the gas-phase dissociative electron attachment e⁻ + ZnCl(acac) → ZnCl + acac⁻, acac: acetylacetonato / B2GP-PLYP-D3(BJ)//ωB97X-D3(BJ) (remark: not checked against measurements) / reaction threshold energy from thermochemistry at 0 K 1.45 eV
Ti_4 cluster on monolayer WSe2, best structure from the search, no reaction with the substrate / r2SCAN+rVV10 (remark: this method missed its lab check) / cluster binding energy per atom vs. separated adatoms on the surface (positive = bound) 1.21 eV / E/atom above the bulk metal 2.12 eV / energy released per atom on forming the adsorbed cluster from free gas-phase atoms (positive if exothermic) 2.75 eV / fragmentation energy into adsorbed clusters of 2 and 2 atoms 3.04 eV
the aqueous cleavage of the Si-Ge bond of Si(GeH3)(OH)2-GeH3 (a cluster model of SiGe) by HF2⁻, no further explicit waters, etchant at 1 mol/L, associative path / PBE0-D3(BJ)/SMD//B3LYP-D4 (remark: this method missed its lab check; with so few waters the separated reactants lie too high, so the etchant seems too reactive; ωB97M-V's barriers for Ge and SiGe are far above those from measured etch rates) / largest free energy barrier at 25 °C measured from the reactants or any preceding minimum 45.1 kJ mol⁻¹ / log10 of the pseudo-first-order Eyring rate constant per bond in s⁻¹ at 25 °C and 1 mol/L etchant 4.9
aqueous cleavage of the Si-O bond of Si(OSi(OH)3)2F-OSi(OH)3 (a cluster model of SiO2) by water (helped by H3PO4), 1 M etchant, 3 more waters treated explicitly, associative channel / LC-ωPBE-D3(BJ)/SMD//B3LYP-D4 (remark: this method missed its lab check) / Gibbs free energy of the reactant complex relative to the separated reactants at 25 °C 6.5 kJ mol⁻¹ / Gibbs free energy of the first intermediate (adduct) relative to the separated reactants at 25 °C 51.1 kJ mol⁻¹ / Gibbs energy ΔG of the 2nd intermediate (addition complex) relative to the infinitely separated reactants at 25 °C 64.5 kJ mol⁻¹ / ΔG(separated reactants → adduct IM3) at 25 °C 58.3 kJ mol⁻¹ / relative Gibbs energy of TS4 (Si-O bond breaking, 25 °C, separated reactants set to zero) 59.6 kJ mol⁻¹ / G(product complex) − G(separated reactants) at 25 °C 39.3 kJ mol⁻¹
wz-GaN:Mg,Ge with 4.17% Mg and 4.17% Ge as percentages of all cation sites, zero external stress, random alloy modelled by one Ga44Mg2Ge2N48 SQS / GGA-PBEsol (remark: not checked against measurements) / open-circuit longitudinal sound velocity along the c axis 7.94 km s⁻¹
isolated neutral Ni–Cu diatomic system, lowest-energy electronic solution found, classical scattering integral over the repulsive part of the pair potential, Ni impact on Cu at rest, energy as E_lab / scalar-relativistic r2SCAN (remark: not checked against measurements) / nuclear stopping power per unit atomic number density at 192 eV 321 eV Å² / nuclear stopping power per unit atomic number density at 577 eV 607 eV Å² / nuclear stopping power per unit atomic number density at 1924 eV 1060 eV Å² / nuclear stopping power per unit atomic number density at 5771 eV 1670 eV Å²
zinc-blende AlN co-doped with 4.17% Mg on the cation sublattice and 4.17% O on the anion sublattice, zero external stress, random alloy modelled by one Al46Mg2N46O2 SQS / r2SCAN+rVV10 / effective CN of Al 4.0 / mean bond length of aluminum atoms 1.888 angstrom / effective CN of Mg 4.0 / mean bond length of magnesium atoms 2.021 angstrom / effective CN of N 4.0 / mean bond length of nitrogen atoms 1.890 angstrom
reaction of the [Cu(H2O)4]⁺ cation with the CO3²⁻ dianion in water to produce [Cu(CO3)(H2O)]⁻ plus 3 H2O, ligand, in any protonation state: carbonate / PBE0-D3(BJ)/SMD//B3LYP-D4 with 12 explicit outer waters (remark: the same calculation in ωB97M-V/SMD missed its lab check; the method's mean absolute error on like measurements is 2.2 log units) / log10 of the complex formation constant at 25 °C 6.5
B-doped Si (Fd-3m, 7.7×10²⁰ cm⁻³, 1.56 at.% substitutional B), without spin-orbit coupling, periodic arrangement of neutral dopant atoms, undoped bulk r2SCAN cell dimensions / LAK on r2SCAN geometries (remark: not checked against measurements) / Fermi energy measured down from the top of the valence band in the dopant-free host with as many holes and a uniform neutralizing background 0.254 eV
hydroxylated monoclinic HfO2(001) surface bearing 7.6 bridging OH/nm², after 5.7 OH/nm² were substituted by Br, A = 1.05 nm² per surface cell / r2SCAN+rVV10 / total number of ruptured back bonds in the cell 0.0
amorphous In-Ga oxide (In:Ga = 1:5), In atom (neighbours O at 2.09, 2.12, 2.17, 2.22, 2.24 and 2.32 Å; nearest metal Ga at 3.21 Å; 3.74 Å from the defect) at an O vacancy holding one H (charge 0; as H on metal; the missing O was bonded to 1 In and 2 Ga; nearest metals In at 1.9 Å, Ga at 2.0 Å, Ga at 2.3 Å, Ga at 3.2 Å and Ga at 3.6 Å) / HSE06 on r2SCAN geometries (remark: not checked against measurements; a learned potential made the glass; this method's Ga and In couplings were 30 to 70% too small in two measured radicals; the isotropic part lacks core polarization; this form is never the stable one in HSE06) / isotropic ¹¹⁵In HFCC -22.4 MHz / smallest-magnitude principal value of the ¹¹⁵In hyperfine tensor -22.0 MHz / intermediate-magnitude principal value of the ¹¹⁵In hyperfine tensor -22.2 MHz / principal value of A(¹¹⁵In) with the largest magnitude -23.0 MHz
molybdenum in Im-3m, foreign Si atom on the (110) crystal face, substitutional Si on a step-edge Mo site of unreconstructed vicinal (5 4 -1), 11.5 Å wide terraces, one Si every 8.1 Å along the [1-11] step direction / GGA-PBEsol / z − z(unrelaxed step edge) -0.20 angstrom / signed horizontal distance from the ideal, unrelaxed step edge (downhill positive) -0.11 angstrom / minimum Si-Mo distance 2.57 angstrom